Simulation summary

reaction Mo(acac)* + O* → Mo* + CH3C(O)2CHC(CH3)O* on Mo(321), acac: acetylacetonate
functional: RPBE//rev-vdW-DF2
remark: this method puts whole depositions too far uphill
reaction energy (each species adsorbed separately): 0.83 eV

Ru(CH2CHCHCH2)* → Ru* + CH2CHCHCH2* on the Ru(10-15) surface
functional: RPBE//rev-vdW-DF2
remark: this method puts whole depositions too far uphill
reaction energy (each species adsorbed separately): -0.21 eV